crystal; space group; method; remark; energy of mixing from MgSn3O4 and MgGe3O4 in the Amm2 structure [meV/atom]
monoclinic MgSn2GeO4; Pm, no. 6; PBE0; doubtful: it includes the strain energy of another functional's geometry; 6.374